Calculated properties

VCo4Pt in P6/mmm
functional: r²SCAN
EFG tensor eigenvalue V_zz for V: -2.00 ×10²¹ V/m²
asymmetry parameter η of the V EFG tensor: 0.00
magnitude of the V quadrupole coupling constant: 2.51 MHz
highest V NQR frequency: 0.539 MHz
EFG tensor eigenvalue V_zz for Co: 3.39 ×10²¹ V/m²
asymmetry parameter η of the Co EFG tensor: 0.00

Ag3ZnF6 in P21/c
functional: r²SCAN
mean Bader atomic volume of silver: 17.3 Å3
mean Bader atomic volume of zinc: 8.3 Å3
mean Bader atomic volume of fluorine: 12.6 Å3

Ni2NbGa in P63/mmc
functional: r²SCAN
Ni 3d PDOS at E_F (states/eV/Ni atom): 0.58
Nb 4d PDOS at E_F (states/eV/Nb atom): 0.83
Ga 4s PDOS at E_F (states/eV/Ga atom): 0.009
Ga 4p PDOS at E_F (states/eV/Ga atom): 0.30

Rh3PtZn4 in P4/mmm
functional: r²SCAN
real dielectric function ε_1(633 nm): -2.3
imaginary part of the relative permittivity at 633 nm: 16

Gd2Sc2BI5 in C2/m
functional: r2SCAN+rVV10
formation energy: -1.23 eV atom⁻¹

ordered W0.75Mo0.25Se2 in P-6m2
functional: r2SCAN with spin–orbit coupling
spin-splitting energy ΔE (VB): 0.00 meV
CB spin splitting: 33 meV

Sc2TiCo2 in Immm
functional: r²SCAN
remark: metallic, and in good metals electrons carry most of the heat
ratio of bulk to shear moduli (K/G): 2.90
speed of sound (longitudinal): 5.65 km s⁻¹
transverse wave speed c_T: 2.75 km s⁻¹
mean acoustic wave velocity: 3.09 km s⁻¹
Debye temperature θ_D: 362 K
minimum lattice contribution to the thermal conductivity: 0.96 W/mK

Hf2Pd6Au in C2/m
functional: r²SCAN
bare plasma frequency ω_pl: 3.53 eV
RMS Fermi velocity: 3.48 ×10⁵ m/s
ρ_0λ product: 15.8 ×10⁻¹⁶ Ω m²
smallest principal plasma frequency: 3.36 eV
maximum plasma energy ħω_p: 3.82 eV
best-axis ρλ: 14.5 ×10⁻¹⁶ Ω m²

FeW(PO4)2 in P21/m
functional: r2SCAN+U
elastic constant C44: 36.3 GPa
elastic constant C55: 38.5 GPa
elastic constant C66: 31.8 GPa
elastic constant C15: 1.7 GPa
elastic constant C25: 9.2 GPa
elastic constant C35: 10.6 GPa

Co3OF5 in P-1
functional: r2SCAN+U
m_e* (DOS): 5.1 m₀
effective conduction band density of states (300 K): 2.9e+20 cm^-3
splitting between the lowest CB and the next like-spin CB: 0.04 eV
spin splitting between the conduction band edges: 2.25 eV
valence-band hole effective mass: 13 m₀
valence band DOS mass: 9.4 m₀

La4Ni2Pd5 in P2/m
functional: r²SCAN
(ρλ)_max (worst transport axis): 26.7 ×10⁻¹⁶ Ω m²

Ba2Cu4BiSb3 in P-4m2
functional: r²SCAN
volume per atom: 24.1 Å3/atom